Simulation summary

* molecular N2 interstitial defect in a-InGaZnO4, Fermi level at the conduction band minimum, against N2 gas: HSE06 (remark: a learned potential made the glass; not checked against measurements; without dispersion) σ(E_f) across void-adjacent sites for q = 0 0.53 eV
* (O2)_i in amorphous In–Ga–Zn–O (In:Ga:Zn = 1:2:1), Fermi level at the conduction band minimum, against O2 gas: HSE06 (relaxed in HSE06) (remark: a learned potential made the glass; not checked against measurements, and a related check on crystals missed; without dispersion) σ(E_f) across void-adjacent sites for q = 0 0.37 eV, σ(E_f) across void-adjacent sites for q = -1 0.38 eV, σ(E_f) across void-adjacent sites for q = -2 0.41 eV